First-principles data

PBE+D3(BJ) run on niobium molybdenum sulfide (NbMoS4) (space group P-6m2, No. 187) finished: density of states within about 0.4 eV of the Fermi level = 0.359 states/eV per atom
PET-OMat-S (machine-learned potential) run on intermetallic Fe2CoPt (space group Immm, No. 71) finished: volume = 13 Å³/atom
PBE+D3(BJ) run on ordered Sn0.5Ge0.5O2 (space group P2_1/c, No. 14), (001) face, 4.9 Å film finished: ionization energy = 7.3 eV
revPBE run on WSnS2Te2 (space group Imm2) finished: density of states within about 0.4 eV of the Fermi level = 0.445 states/eV per atom
DFT-PBE run on Sn2CGe (space group Pmn2_1, No. 31), N_C, 1 in 8 (remark: doubtful: it includes the strain energy of another functional's geometry) finished: substitution energy = -0.6 eV
DFT-PBE run on BiSbP2O10 (space group P-1, No. 2) finished: density = 4.808 g/cm³, mean distance to the nearest neighbour = 1.679 Å, lattice constant a = 5.355 Å, lattice constant b = 5.558 Å, lattice constant c = 7.284 Å, mean distance from P to its 4 nearest neighbours = 1.562 Å
rev-vdW-DF2 run on ordered W0.5Mo0.5S2 (space group Pmma, No. 51), ultrathin sheet, 1 layer finished: mean distance to the nearest neighbour = 2.410 Å, height between the outermost atoms = 3.145 Å, lattice constant a = 3.167 Å, lattice constant b = 5.487 Å
DFT-PBEsol run on TaSnS2 (space group P63/mmc), (11-20) surface, 4.9 Å film finished: mean distance to the nearest neighbour = 2.488 Å, distance between the film's outermost nuclei = 3.566 Å, shortest distance between two atoms = 2.358 Å
DFT (LDA) run on C40 NbSi2 (space group P6_222, No. 180), (0001) face, 8.8 Å film finished: work function = 4.2 eV; vs measured: NbSi2 (P6222): work function 4.34 eV
MACE-MPA-0 (machine-learned potential) run on ordered EuSe0.75S0.25 (space group Pm-3m, No. 221) finished: volume = 28 Å³/atom
PET-OMat-S (machine-learned potential) run on lead cadmium selenide (PbCdSe2) (space group Pmn2_1, No. 31) finished: lowest optical phonon at the zone centre (negative if imaginary) = 27.33 cm⁻¹
PET-OMAD-S (machine-learned potential) run on hafnium zirconium titanium silicide (HfZr2TiSi4) (space group Pm, No. 6) finished: volume = 16 Å³/atom